Computed values

* In interstitial near the amorphous Al₂O₃/amorphous InGaZn₄O₇ interface, 6.4 Å into the amorphous InGaZn4O7 from interface 1, bonded to 5 O at charge +3: HISS (remark: one site in one model; shallow levels aren't counted; includes a wider rearrangement of the stack; the defect moves or rebonds away from this site) charge state stable throughout the band gap of amorphous InGaZn₄O₇ 3 e
* substitutional C on an O site with added H near the amorphous HfO₂/amorphous InGaZn₄O₇ interface, 3.7 Å deep in a-InGaZn₄O₇, measured from interface 1: TASK (remark: one site in one model; shallow levels aren't counted; the passivant doesn't stay bonded at the defect; includes a wider rearrangement of the stack) charge state stable throughout the band gap of amorphous InGaZn₄O₇ 5 e